Calculations on the transition state for diffusion of B into the TiN(100) surface (1.4 B/nm², most stable surface site ↔ most stable subsurface site within the top 2.15 Å) with rev-vdW-DF2 (remark: magnetic, but relaxed without spin; the highest saddle may be that of a move along the surface; the saddle leads to a state with a displaced host atom) yield a z(B) − z(top atoms of clean surface) of 0.68 angstrom, a B–N NN distance of 1.48 angstrom, a B–Ti NN distance of 2.08 angstrom and a B Bader charge of 1.05 e.